Compound  Symmetry  Case  Functional  Remark  Result
Nb2RhCo2  P4/mbm  (100) surface, 6.7 Å film  r2SCAN  doubtful  density of states within about 0.2 eV of the Fermi energy 1.050 states/eV per atom
CaAu₄Cd₂  I4/mmm, tetragonal  palladium replacing gold, 1 of 16 replaced  PBEsol  -  density of states within about 0.4 eV of the Fermi energy 0.304 states/eV per atom
MnAl₂Ge  -  (001)-oriented film, thickness ≈ 8 Å, indices referred to the ordered cell, Ga substituted for the outermost Al  PBEsol+SOC  -  computed E_gap 0.00 eV
ordered GeS₀.₅Se₀.₅  Pmn2₁, orthorhombic  -  r2SCAN+rVV10  -  heat of formation -0.26 eV atom⁻¹
Sn6AsTe3S2  C2/m  -  r2SCAN  -  cell volume per atom 27.9 Å³/atom
Li2PbO3  C2/c  (010) surface, 4.6 Å film  r2SCAN  -  E_vac − E_CBM 4.11 eV
CaScCuSe₃  P2₁/m, monoclinic  neutral scandium-site vacancy, 24-atom simulation cell, with respect to the elemental phases  r2SCAN+D3(BJ)  -  defect formation energy 6.90 eV
ordered Cs₀.₂Rb₀.₈I  Immm, orthorhombic  (001) face, 13.0 Å thick film  HSE06  -  ionization potential 5.81 eV
Ta₃MnRu₂  -  (110)-oriented film, around 9 Å in thickness  HSE06  -  computed E_gap 0.00 eV
Ti₅RhCo₄  P4/mmm, tetragonal  -  SevenNet-l3i5 (machine-learned potential)  -  cell volume per atom 13.5 Å³/atom
SrW₂O₆  C2/m, monoclinic  (010) face, 13.2 Å thick film  LDA  -  ionization potential 6.30 eV
ordered GaTe₀.₃₇₅Se₀.₆₂₅  P3m1, trigonal  -  LDA  doubtful: it includes the strain energy of another functional's geometry  heat of formation -0.42 eV atom⁻¹
ThCl₄  I4₁/a, tetragonal  (001) face, 12.8 Å thick film  r2SCAN+SOC  -  E_vac − E_CBM 4.60 eV
Pb₄SnSe₂Te₃  C2/m, monoclinic  (010) face, 8.9 Å thick film  HSE06  -  computed direct gap E_g,dir 1.500 eV
ordered InP₀.₂₅As₀.₅Sb₀.₂₅  P-42m, tetragonal  neutral antisite antimony on the phosphorus sublattice, 32-atom simulation cell, with respect to the elemental phases  PET-OMat-S (machine-learned potential)  -  defect formation energy 0.18 eV
LaNiAu₂  Cmcm, orthorhombic  -  PBEsol  -  density of states within about 0.2 eV of the Fermi energy 0.525 states/eV per atom
orthorhombic WP₂  -  antimony replacing tungsten, 1 of 12 replaced  HSE12  -  density of states within about 0.4 eV of the Fermi energy 0.157 states/eV per atom
Ba₂LaAg₆  P6/mmm, hexagonal  (10-10) face, 7.2 Å thick film  HSE12s  -  work function φ 2.82 eV
BiSbIn₂O₆  R3, rhombohedral  -  LDA  doubtful: it includes the strain energy of another functional's geometry  mixing energy relative to BiInO₃ and SbInO₃ in the R3c structure 6.859 meV atom⁻¹
KBS₂  R-3c, rhombohedral  rubidium replacing potassium, 1 of 6 replaced  B3PW91  -  computed largest energy gap near the Fermi level 4.240 eV; computed ε(lowest unoccupied) − ε(highest occupied) 4.240 eV
Y2ScRh3  -  (010) film, about 14 Å thick ({110} on the underlying cubic axes)  BEEF-vdW  doubtful  density of states within about 0.2 eV of the Fermi energy 0.611 states/eV per atom
CaLaRh₂Sn₄  P-1, triclinic  -  PET-OMat-S (machine-learned potential)  -  bulk modulus B 67 GPa
PtAgF6  R-3  neutral H interstitial, 32-atom cell, from the pure elements  PBEsol  -  defect formation energy -1.57 eV
YIrO5  C2/c  S substituting for O (site 1 of 3), 1 in 20  LDA  -  density of states within about 0.4 eV of the Fermi energy 0.626 states/eV per atom